DFT results

polar orthorhombic (Pca21) ZrO<sub>2</sub> with N on 1.56% of the anion sites and H on 1.56% of the anion sites, stress-free, Zr32O62NH cell | DFT (r2SCAN) (remark: not checked against measurements) | lattice constant a: 5.282 Å | lattice constant b: 5.072 Å | lattice constant c: 5.103 Å
InSb (F-43m) with C on 1.56% of the In sites (2.3×10²⁰ cm⁻³), periodic array of neutral dopants, at the undoped r2SCAN+rVV10 lattice, site symmetry -43m | DFT (r2SCAN) (remark: not checked against measurements) | mean nearest-neighbor distance of C: 2.347 Å | displacement of C from the lattice site: 0.00 Å | mean nearest-neighbor distance of the replaced atom in the undoped host: 2.824 Å